Computed values

1. B2PN, sheet, in-plane strain: +3%, biaxial: HSE03 theoretical smallest direct gap 2.762 eV
2. Pb2BiTaO6 (lead bismuth tantalum oxide) (Amm2, No. 38): r2SCAN+rVV10 theoretical smallest direct gap 2.274 eV
3. MgBeS4 (magnesium beryllium sulfide) (P21/c, No. 14): PBE theoretical smallest direct gap 2.151 eV
4. Pb2InNbO6 (lead indium niobium oxide) (Amm2, No. 38), (100) in-plane biaxial strain of -1%: HSE06 theoretical smallest direct gap 4.021 eV